First-principles data

When a neutral Ta antisite on the Hf site (next to 3 S and 3 Se) in Hf2 S2 Se4 Ta1 [P3m1, #156] (36 atoms/cell) is calculated with r²SCAN+D3(BJ), the average outward displacement of the defect's nearest neighbors is -0.046 Å and the maximum atomic displacement in the host lattice is 0.067 Å.
We ran DFT-r2SCAN on a neutral As-site vacancy in As1 Mn1 Ru2 [P4/mmm, #123] (32 atoms/cell) and found that its average outward displacement of the defect's nearest neighbors is 0.100 Å and its maximum atomic displacement in the host lattice is 0.192 Å.
When a neutral Mg-site vacancy (next to 4 Ag, 8 Mg and 2 Zn) in ordered Mg2.5Zn0.5Ag [Pbam, #55] (32 atoms/cell) is calculated with DFT-r2SCAN, the average outward displacement of the defect's nearest neighbors is -0.184 Å and the maximum atomic displacement in the host lattice is 1.391 Å.
When a neutral Mn antisite on the Si site in Mn4 Si2 Y1 [Cmmm, #65] (28 atoms/cell) is calculated with DFT-r2SCAN, the average outward displacement of the defect's nearest neighbors is -0.017 Å and the maximum atomic displacement in the host lattice is 0.088 Å.
When a neutral Ta antisite on the Mo site in C4 Mo1 Nb6 Ta1 [P3m1, #156] (48 atoms/cell) is calculated with DFT-r2SCAN, the average outward displacement of the defect's nearest neighbors is 0.011 Å and the maximum atomic displacement in the host lattice is 0.024 Å.
When a neutral Pd-site vacancy (site 3 of 4) in Pd8 Sr3 Y1 [Cm, #8] (36 atoms/cell) is calculated with DFT-r2SCAN, the average outward displacement of the defect's nearest neighbors is -0.023 Å and the maximum atomic displacement in the host lattice is 0.136 Å.
When a neutral Y-site vacancy (4-fold site) in ordered Sr0.5Ca0.5Y2S4 [R3m, #160] (28 atoms/cell) is calculated with DFT-HSE06 (remark: doubtful: the cells may differ in a second way, such as a distortion that only some of them made, so their differences needn't come from the stated change), the average outward displacement of the defect's nearest neighbors is 0.412 Å and the maximum atomic displacement in the host lattice is 2.001 Å.
We ran DFT-r2SCAN on a neutral P-site vacancy (site 5 of 8) in ordered Ga0.625Al0.375P [Cm, #8] (32 atoms/cell) and found that its average outward displacement of the defect's nearest neighbors is -0.115 Å and its maximum atomic displacement in the host lattice is 0.417 Å.
When a neutral Au antisite on the Zn site in Ag1 Au2 Zn1 [P4/mmm, #123] (32 atoms/cell) is calculated with DFT-r2SCAN, the average outward displacement of the defect's nearest neighbors is 0.045 Å and the maximum atomic displacement in the host lattice is 0.098 Å.
We ran DFT-r2SCAN on a neutral Ge-site vacancy in Ge3 La4 [I-43d, #220] (28 atoms/cell) and found that its average outward displacement of the defect's nearest neighbors is 0.071 Å and its maximum atomic displacement in the host lattice is 0.130 Å.
We ran DFT-PBEsol on a neutral Sb-site vacancy (next to 2 Ga and 2 In) in ordered In0.2Ga0.6Al0.2Sb [P1, #1] (30 atoms/cell) and found that its average outward displacement of the defect's nearest neighbors is -0.317 Å and its maximum atomic displacement in the host lattice is 1.056 Å.
When a neutral P vacancy in Ba5Al5P [P-6m2] (44-atom cell) is calculated with DFT-r2SCAN, the average outward displacement of the defect's nearest neighbors is 0.259 Å and the maximum atomic displacement in the host lattice is 0.409 Å.